| crystal | symmetry | system | method | computed Eg^dir [eV] |
|---|---|---|---|---|
| HfGeO4 | P-4m2 | at 20 GPa | HSE06@PBE | 2.987 |